DFT results

r2SCAN ΔSCF on r2SCAN+rVV10 geometries gives an F atom (bonded to Ta, and to Hf of the surface; F-Ta 2.05 Å, F-surface Hf 2.13 Å) of intact adsorbed TaF5 on hydroxylated (-111) surface of monoclinic HfO2 with 2.3 terminal and 2.3 bridging OH groups per nm² (at a coverage of 0.76/nm²) (remark: its lab check passed, but had no case like this; partly dissociated, with a bond stretched by over 18%; a bond of the surface opens) a BE(F 1s) relative to E_vac of the surface prior to adsorption (single-line experimental calibration) of 690.80 eV.